First-principles data

Sn3Si4Ge7 (R3m) (-0.8% biaxial strain in the (0001) plane) was studied in DFT (PBE), where its energy relative to the unstrained cell equals 1.551 meV/atom and its mean in-plane stress, positive in tension equals -1.148 GPa.
HgZnSiSe2S2 (P-4) (+3% biaxial strain in the (110) plane, other dimensions held) was studied in MACE-MPA-0 (machine-learned potential), where its energy relative to the unstrained cell equals 10.13 meV/atom and its mean in-plane stress, positive in tension equals 2.027 GPa.
monoclinic InGa3Al2N6 (No. 8) (+2% (001) biaxial strain, out-of-plane dimension fixed) was studied in PET-OMAD-S (machine-learned potential), where its energy relative to the unstrained cell equals 12.06 meV/atom and its mean in-plane stress, positive in tension equals 7.911 GPa.
An ultrathin sheet of VMoSeTe3 (strained +2.4% along both in-plane axes) was studied in CHGNet 0.3.0 (machine-learned potential), where its energy relative to the unstrained cell equals 3.438 meV/atom and its mean in-plane stress, positive in tension equals 0.395 N/m.
Within GFN1-xTB (tight binding), triclinic Si11GeN16 (No. 1) (+2% uniaxial deformation along [001], cell otherwise fixed) is found to have an energy relative to the unstrained cell of 4.191 meV/atom and a uniaxial stress, positive in tension of 5.873 GPa.
tetragonal GaAlP2 (No. 115) ((100) biaxial strain, ε = -0.8%) was studied in GFN1-xTB (tight binding), where its energy relative to the unstrained cell equals 1.214 meV/atom and its mean in-plane stress, positive in tension equals -1.119 GPa.
Within DFT (PBE), orthorhombic Li8SiGeO8 (No. 38) (-0.5% strain applied along the [010] axis) is found to have an energy relative to the unstrained cell of 0.153 meV/atom and a uniaxial stress, positive in tension of -0.711 GPa.
A15 V3Pb (Pm-3n) (-0.8% uniaxial strain along [111]) was studied in SevenNet-0 (machine-learned potential), where its energy relative to the unstrained cell equals 0.198 meV/atom and its uniaxial stress, positive in tension equals -0.502 GPa.
Within DFT (PBE), an ultrathin sheet of HfSnS2Se2 (+1% uniaxial strain along the shortest lattice vector) is found to have an energy relative to the unstrained cell of 0.752 meV/atom and a uniaxial stress, positive in tension of 0.634 N/m.
trigonal CdZnS2 (No. 156) ((0001) biaxial strain, ε = -0.5%) was studied in Stillinger-Weber (force field), where its energy relative to the unstrained cell equals 0.540 meV/atom and its mean in-plane stress, positive in tension equals -0.786 GPa.
Within EAM (force field), TaW2Mo3 (Pm) (-1.5% uniaxial strain along [100]) is found to have an energy relative to the unstrained cell of 3.862 meV/atom and a uniaxial stress, positive in tension of -5.227 GPa.
tetragonal Si3GeSn2 (No. 119) (shear strain of +2.25% between the [001] and [110] directions) was studied in GFN1-xTB (tight binding), where its energy relative to the unstrained cell equals 1.329 meV/atom and its shear stress equals 0.731 GPa.